First-principles data

| compound | system | functional | remark | result |
|---|---|---|---|---|
| a-InGaZnO (In:Ga:Zn = 1:4:1) | Zn atom (bonded to 4 O; 3.58 Å from the defect) at an O vacancy holding one H (charge +1; as H on metal; the missing O was bonded to 1 In, 1 Ga and 1 Zn; nearest metals Ga at 1.9 Å, In at 2.1 Å, Zn at 2.2 Å, Ga at 3.5 Å and Zn at 3.6 Å) | LAK on r2SCAN geometries | such values missed their lab check; a learned potential made the glass; the sign means little, as η is near 1 | zinc-67 quadrupolar coupling C_Q -22.0 MHz |
| a-InZnO (In:Zn = 1:3) | Zn atom (bonded to 4 O; to 5 O without the defect; 3.48 Å from the defect) at an O vacancy with one H 3.0 Å away (charge -1; as H on metal; the missing O was bonded to 1 In and 3 Zn; the metals nearest to the vacant site are Zn at 1.4 Å, Zn at 1.5 Å, In at 2.1 Å, Zn at 2.5 Å and Zn at 3.2 Å) | HSE06 on r2SCAN geometries | such values missed their lab check; a learned potential made the glass; it may ionize in a larger cell; metals trap two of the electrons, and in HSE06 such forms are almost never as stable as charge +1 | zinc-67 quadrupolar coupling C_Q 31.4 MHz |
| a-InGaZnO (In:Ga:Zn = 1:2:1) | Zn atom (bonded to 4 O at 1.88 to 2.17 Å), no defects, quench #7 | r²SCAN | such values missed their lab check; a learned potential made the glass | zinc-67 quadrupolar coupling C_Q -36.7 MHz; electric-field-gradient (EFG) asymmetry η 0.12 |
| amorphous Ga-Zn oxide (Ga:Zn = 1:5) | Zn atom (bonded to 4 O; 2.40 Å from the defect) at interstitial H (charge +1; as a hydroxyl; nearest metals Zn at 2.4 Å, Zn at 2.5 Å, Zn at 2.5 Å, Zn at 2.6 Å and Zn at 2.8 Å) | HSE06 on r2SCAN geometries | such values missed their lab check; a learned potential made the glass; includes a lasting rearrangement of the glass | zinc-67 quadrupolar coupling C_Q 28.9 MHz |